AlN (aluminum nitride), P_Al center, charge -1, spin 1/2, about Cs symmetry, nucleus: Al with 4 N at 1.82 to 1.91 Å, 3.5 Å from the atom with the most spin, mean of 2 alike | DD-PBE0 on HSE06 geometries (remark: this charge is never the stable one; the isotropic part lacks core polarization) | isotropic hyperfine parameter a for ²⁷Al -6.99 MHz | ²⁷Al anisotropic hyperfine constant b (A∥ = a + 2b) -0.42 MHz
alpha-alumina, Sb_Al center, charge +1, spin 1/2, about C3 symmetry, nucleus: Al with 6 O at 1.84 to 1.98 Å, 3.25 Å from the atom with the most spin, mean of 3 alike | HSE (remark: this charge is never the stable one; the isotropic part lacks core polarization) | isotropic hyperfine parameter a for ²⁷Al -3.30 MHz | ²⁷Al anisotropic hyperfine constant b (A∥ = a + 2b) 0.47 MHz